Computed values

Crystal, Space group, Theory, Result
In3 Ru1 Y1, #221, DFT-r2SCAN, number of electrons in occupied 5p states per In atom 2.0; centre of gravity of the occupied In 5p states with respect to the Fermi energy -3.06 eV
La2Ga3Ge4, Cmce, DFT-r2SCAN, number of electrons in occupied 5d states per La atom 2.1; centre of gravity of the occupied La 5d states with respect to the Fermi energy -3.14 eV; number of electrons in occupied 4f states per La atom 0.2; centre of gravity of the occupied La 4f states with respect to the Fermi energy -1.63 eV; number of electrons in occupied 4s states per Ga atom 1.1; centre of gravity of the occupied Ga 4s states with respect to the Fermi energy -6.65 eV
Ag1 F6 Na1 Pb1, #102, DFT-r2SCAN, number of electrons in occupied 4d states per Ag atom 9.9; barycentre of the filled part of the Ag 4d band referenced to the valence band edge Ev -0.75 eV; number of electrons in occupied 6s states per Pb atom 0.8; barycentre of the filled part of the Pb 6s band referenced to the valence band edge Ev -8.43 eV; number of electrons in occupied 6p states per Pb atom 0.7; barycentre of the filled part of the Pb 6p band referenced to the valence band edge Ev -5.28 eV
SrAg(HF2)F4, P-1, DFT-r2SCAN, number of electrons in occupied 4d states per Ag atom 8.9; barycentre of the filled part of the Ag 4d band referenced to the valence band edge Ev -2.83 eV; number of electrons in occupied 1s states per H atom 0.3; barycentre of the filled part of the H 1s band referenced to the valence band edge Ev -5.62 eV; number of electrons in occupied 2p states per F atom 5.6; barycentre of the filled part of the F 2p band referenced to the valence band edge Ev -1.85 eV
C12H20Cl2N2O2Pd, #4, r²SCAN+rVV10, number of electrons in occupied 2p states per C atom 2.8; barycentre of the filled part of the C 2p band referenced to the valence band edge Ev -4.85 eV; number of electrons in occupied 2p states per O atom 4.2; barycentre of the filled part of the O 2p band referenced to the valence band edge Ev -5.48 eV; number of electrons in occupied 3p states per Cl atom 5.5; barycentre of the filled part of the Cl 3p band referenced to the valence band edge Ev -1.65 eV
Ac1 Ba1 F5, #15, DFT-r2SCAN, number of electrons in occupied 5p states per Ba atom 5.9; barycentre of the filled part of the Ba 5p band referenced to the valence band edge Ev -8.54 eV; number of electrons in occupied 6d states per Ac atom 0.9; barycentre of the filled part of the Ac 6d band referenced to the valence band edge Ev -1.77 eV; number of electrons in occupied 5f states per Ac atom 0.4; barycentre of the filled part of the Ac 5f band referenced to the valence band edge Ev -1.24 eV
C4 Sc5 Zr1, #12, DFT-r2SCAN, number of electrons in occupied 3d states per Sc atom 1.7; number of electrons in occupied 4d states per Zr atom 2.7; number of electrons in occupied 2p states per C atom 3.5; centre of gravity of the occupied C 2p states with respect to the Fermi energy -2.10 eV
Be1 Br4 K1 Na1, #11, r²SCAN+rVV10, number of electrons in occupied 3p states per K atom 6.0; barycentre of the filled part of the K 3p band referenced to the valence band edge Ev -12.13 eV; number of electrons in occupied 4p states per Br atom 5.5; barycentre of the filled part of the Br 4p band referenced to the valence band edge Ev -1.40 eV